DFT-r2SCAN predicts that KSrF3 in Pnma has a me* along b of 0.55 m_e, a me* along c of 0.57 m_e and an electron m* (∥ a) of 0.57 m_e. r2SCAN+rVV10 predicts that C13H9BCl3N in No. 2 has a conduction-band effective mass at 12° from [10−1] of 1.0 m_e, a conduction-band effective mass at 5° from [1−10] of 3.8 m_e and a conduction-band effective mass at 4° from [111] of 27 m_e. r2SCAN+rVV10 predicts that Ba3Sb2Se7 in No. 15 has a me* along b of 1.4 m_e, an electron effective mass at 17° from the c axis of 1.4 m_e and an effective mass of conduction electrons along a direction inclined 17° to the reciprocal lattice vector a* of 1.8 m_e. r2SCAN+U gives FeAsO4 in No. 152 a conduction-band effective mass parallel to the ab plane of 19 m_e. r2SCAN+rVV10 gives TlSnBr2F in No. 11 a me* along b of 0.34 m_e, an effective mass mn* for electrons 15° away from the a axis of 0.44 m_e and an electron effective mass at 15° from the normal to the ab plane of 0.51 m_e. r2SCAN+rVV10 gives the lithium calcium bromide Li2CaBr4 in No. 12 a me* along b of 0.48 m_e, an effective mass mn* for electrons 14° away from the a axis of 0.87 m_e and an electron effective mass at 14° from the normal to the ab plane of 2.1 m_e. DFT-r2SCAN predicts that the gadolinium bismuth oxide GdBiO4 in No. 14 has a conduction-band effective mass at 8° from [101] of 0.43 m_e, a me* along b of 0.45 m_e and a conduction-band effective mass at 8° from [10−1] of 0.53 m_e. DFT-r2SCAN gives LiCaPO4 in P31c a conduction-band effective mass parallel to the ab plane of 0.63 m_e and a me* along c of 0.58 m_e. DFT-r2SCAN predicts that Li2TaN2F in No. 59 has a me* along b of 0.27 m_e and an electron m* (∥ a) of 1.5 m_e. r2SCAN+rVV10 predicts that Ba2MnTe2F2 in P-4m2 has a conduction-band effective mass parallel to the ab plane of 0.62 m_e and a me* along c of 5.1 m_e. DFT-r2SCAN gives zeta-V2O5 a me* along b of 0.76 m_e and an electron m* (∥ a) of 7.1 m_e. r2SCAN+rVV10 predicts that Cs3Ge2Br4Cl3 in No. 44 has a me* along c of 0.081 m_e and an electron m* (∥ a) of 1.1 m_e.